Calculated properties

Ga2Ta5Sb in Fmmm was studied in DFT (r2SCAN), where its average imaginary part of the interband relative permittivity (800–2500 nm) equals 35.